{"compound": "Ca2Pd", "space_group": "P-62m, no. 189", "system": "(10-10) facet, t_film = 6.8 Å", "method": "PBEsol", "E_vac − E_CBM [eV]": 2.72}
{"compound": "Ga5AlN3Sb3", "space_group": "Cm, no. 8", "system": "(010) facet, t_film = 5.6 Å", "method": "PBEsol", "E_vac − E_CBM [eV]": 4.30}
{"compound": "SbSeO", "system": "Sb-site S in a sheet, 1 out of 10", "method": "r²SCAN", "remark": "doubtful", "E_vac − E_CBM [eV]": 4.35}
{"compound": "RbTiSe2", "space_group": "C2/c, no. 15", "system": "(001) facet, t_film = 8.3 Å", "method": "HSE06", "E_vac − E_CBM [eV]": 3.49}
{"compound": "Rb2SnZn2Te4", "space_group": "C2/m", "system": "(010) surface, 4.4 Å film", "method": "HSE06", "E_vac − E_CBM [eV]": 2.67}
{"compound": "Cd3Se2Te", "space_group": "Imm2, no. 44", "system": "(010) facet, t_film = 13.2 Å", "method": "LDA", "E_vac − E_CBM [eV]": 4.73}
{"compound": "hexagonal LaBr3", "space_group": "P63/m", "system": "(0001) surface, 11.1 Å film", "method": "HSE06", "E_vac − E_CBM [eV]": 2.74}
{"compound": "calcium pyroniobate", "space_group": "C2/m, no. 12", "system": "(110) facet, t_film = 5.5 Å", "method": "sX-LDA", "E_vac − E_CBM [eV]": 2.98}